LaZr2N3 in Immm
functional: PBEsol
bulk modulus B: 185 GPa

Zr32O9N27(11-20) in #157
functional: r2SCAN
surface formation energy: 1.93 J m⁻²

SrLa8Zr7N16 in P-1, (11-3) surface
functional: r2SCAN
surface formation energy: 0.87 J m⁻²

FeTiMo15S31(001) in #1
functional: r2SCAN
H2O adsorption energy ΔE_ads in the molecular state from r2SCAN: -1.16 eV

MgBeTe2 in #92
functional: r2SCAN+rVV10
magnetization M: 0.00 μ_B/atom

CoOs4Ir4Au in #164
functional: r2SCAN
ΔEf: 0.05 eV per atom

Mo3N(011) in #38
functional: r2SCAN
surface formation energy: 2.76 J m⁻²

Bi3AsS6 in P21/m
functional: HSE06+D3
calculated minimum direct band gap: 1.17 eV
calculated E_gap with SO coupling: 0.95 eV
volumetric mass density: 6.13 g/cm3
formation energy with respect to competing phases: 86 meV per atom

Rh2PtIn3 in #71
functional: r2SCAN
modulus of rigidity: 61 GPa
modulus of elasticity: 164 GPa

Zn5OS4 in #1
functional: r2SCAN
ΔEf: -1.06 eV per atom

Zn23PdO24 in C2/m
functional: r2SCAN
modulus of rigidity: 69 GPa
modulus of elasticity: 183 GPa

SnGe3Te4(10-11) in #160
functional: r2SCAN
surface formation energy: 0.22 J m⁻²

Pb3Ru4O13 in #51
functional: r2SCAN
magnetization M: 0.00 μ_B/atom

Al15Ti8SbO40 in #6
functional: HSE06
magnetization M: 0.00 μ_B/atom

NiCuSb2(120) in #58, spin polarisation off
functional: r2SCAN
electron work function: 4.47 eV

MgCdS2 in #115
functional: r2SCAN
atomic volume: 23.9 Å^3/atom